Computed values

## PbSnO2 (Imma), (110) surface, 3.9 Å film
GGA-PBE results
ionization energy: 4.91 eV

## GaAl2P3 (11-20) (P3m1), 7.7 Å thick film
GGA-PBE results
ionization energy: 5.66 eV

## indium antimonide, thin (110)-oriented layer, ca. 14 Å thick, outermost antimony exchanged for arsenic
DFT-LDA results
ionization energy: 4.77 eV

## α-sodium metavanadate (001), 5.6 Å thick film
GGA-PBE results
ionization energy: 7.30 eV

## Ca3BN3 (110) (P4/mmm), 10.1 Å thick film
HSE06@PBE results
ionization energy: 3.56 eV

## Zn3SeTe2 (11-20) (P3m1), 4.2 Å thick film
HSE06@PBE results
ionization energy: 6.04 eV

## ordered W0.5Mo0.5Te2 (Cm), atomically thin sheet, 1L
PBE+D3(BJ) results
ionization energy: 4.74 eV

## lead selenide (Cmcm), atomically thin sheet, 2 monolayers
DFT-LDA results
ionization energy: 4.71 eV